Computed values

Q: What does DFT (r2SCAN) give for Ni7Al in I4/mmm, #139 (+1.5% biaxial strain in the (100) plane)?
A: The lowest zone-center optical phonon frequency (negative if imaginary) is 140.8 cm-1.

Task: estimate the DFT (r2SCAN) result for BaSrFeTaO6 in F-43m, #216 (remark: not the ground state; doubtful).
Answer: electron band mass 0.76 m_e